DFT results

With r²SCAN, we obtain for HfMoN2 (C2/m) a theoretical density of 11.74 g/cm^3, an average nearest-neighbour interatomic distance of 2.189 Å, an a of 12.27 Å, a unit-cell edge length b of 2.986 Å, a lattice parameter c of 5.146 Å and a cell angle beta (conventional cell) of 114.8 °.

Calculations on Sn2Ge5Si5 (P3m1) (uniaxially strained by +2% along [11-20]) with MACE-MPA-0 (machine-learned potential) yield a mean atomic volume of 24.1 Å³/atom.

With PBE+U, we obtain for EuNd2Tl3In2 (Cmcm) a heat of formation of -0.40 eV per atom.

Calculations on MgCdZn2O4 (P3m1) with GGA-PBE yield a heat of formation of -1.61 eV per atom.

Calculations on a 2D slab of AgCrP2Se6 (+2.4% in-plane uniaxial strain perpendicular to the shortest lattice vector) with DFT-LDA yield a CBM depth below vacuum of 4.67 eV.

With PBE0@PBE, we obtain for Mg2ZnO3 (Immm) (ε_biax = -0.8% in the (010) plane) a calculated Eg of 5.58 eV.

Calculations on ordered ZnSe0.25Te0.75 (Pm) with GGA-PBEsol (remark: without LO-TO splitting) yield an ω_max(Γ) of 207 cm⁻¹.

With r2SCAN+D3(BJ)-ATM+SOC, we obtain for rock salt InSe (Fm-3m) a mean atomic volume of 24.8 Å³/atom.

With GGA-PBEsol, we obtain for YAlN2 (C2/m) a heat of formation of -1.29 eV per atom.

With GGA-PBE, we obtain for TaVO5 (I4mm) (remark: doubtful: it includes the strain energy of another functional's geometry) a heat of formation of -2.42 eV per atom.

Calculations on CuPt-ordered InP0.5As0.5 with GGA-PBE yield a mean atomic volume of 28.0 Å³/atom.

Calculations on NbMoReWS8 (Pmm2) with PBE+D3(BJ) yield a mean atomic volume of 17.2 Å³/atom.

Calculations on PbSi2CGe2 (P3m1) with GGA-PBE yield a density of electronic states g(E) within roughly 0.4 eV on either side of the Fermi level of 0.220 states/eV per atom.

Calculations on Zr2TiMoTe8 (P2/m) with rev-vdW-DF2 yield a mean atomic volume of 27.4 Å³/atom.

Calculations on a 2D slab of ordered WS1.5Se0.5 (uniaxial strain of +0.5% parallel to the shortest primitive vector) with PBE0@PBE (remark: doubtful) yield a CBM depth below vacuum of 2.86 eV.

Calculations on YCoTeSe (P3m1) with GGA-PBE yield a density of electronic states g(E) within roughly 0.2 eV on either side of the Fermi level of 0.671 states/eV per atom and a mean Fermi speed of 3.135 10⁵ m/s.

Calculations on TiTaAl6 (C2/m) (+2% biaxial strain in the (001) plane, other dimensions held) with optB88-vdW yield a density of electronic states g(E) within roughly 0.2 eV on either side of the Fermi level of 0.314 states/eV per atom.

With r²SCAN, we obtain for rock-salt PbTe (Fm-3m) (+2.4% uniaxial strain along [001], other dimensions held) a strain energy per atom of 6.472 meV atom⁻¹ and a stress along the uniaxial loading direction (positive for tension) of 2.396 GPa.

Calculations on ordered Mg0.4Zn0.6O (R3m) with GGA-PBEsol yield an orientationally averaged effective hole mass (harmonic average) of 0.716 mₑ.

Calculations on CaGe (Cmcm) with GGA-PBE yield a heat of formation of -0.66 eV per atom.

Calculations on ordered CuCd0.5Zn0.5O2 (Pm) with SevenNet-l3i5 (machine-learned potential) yield a lowest Γ-point phonon frequency excluding acoustic modes (imaginary reported as negative) of 45.56 cm⁻¹.

Calculations on MnNbP2 (P-3m1) (under 4.5 GPa) with AM05 yield a mean atomic volume of 13.4 Å³/atom.

With PET-MAD-S 1.6+D3(BJ) (machine-learned potential), we obtain for ordered Hf0.5Ti0.5O2 (P21) (uniaxially strained by -1% along [100]) a mean atomic volume of 10.5 Å³/atom.

With HSE06@PBE, we obtain for a 2D slab of InS (with the lattice vectors of InSe) an IP of 6.65 eV.

With HSE, we obtain for TiVO4 (Cmmm) a net magnetization of 0.17 Bohr magnetons per atom.

Calculations on LuZrNO2 (Pmma) with GGA-PBE (remark: doubtful: it includes the strain energy of another functional's geometry) yield a heat of formation of -2.50 eV per atom.

With MACE-MPA-0 (machine-learned potential), we obtain for Ba2PbHf3O9 (P4/mmm) a VRH shear modulus G of 92.23 GPa, a Young's modulus (Voigt–Reuss–Hill average) of 233.4 GPa, an elastic tensor component C11 of 306.6 GPa, an elastic tensor component C12 of 97.19 GPa, an elastic tensor component C13 of 93.91 GPa and an elastic tensor component C33 of 306.6 GPa.

With DFT-LDA, we obtain for ordered Si0.5Sn0.5 (P63/mmc) a mean Fermi speed of 10.46 10⁵ m/s, a VRH shear modulus G of 25.05 GPa, a Young's modulus (Voigt–Reuss–Hill average) of 67.40 GPa, a ΔE relative to Pmma of 180.9 meV atom⁻¹, a ν (Hill average) of 0.345 and a polycrystalline longitudinal elastic wave velocity vl of 4.330 km s⁻¹.

With GGA-PBE, we obtain for AlGaN2 (P3m1) an orientationally averaged effective hole mass (harmonic average) of 0.653 mₑ.

Calculations on SnSi2C3 (P63mc) with GGA-PBEsol (remark: without LO-TO splitting) yield an ω_max(Γ) of 909 cm⁻¹.

With GLLB-SC, we obtain for SnZrSe4 (I-4) an electron effective mass m* of 0.62 mₑ.

Calculations on beta-NaS (uniaxially strained by +0.5% along [0001]) with HSE yield a calculated Eg of 2.35 eV.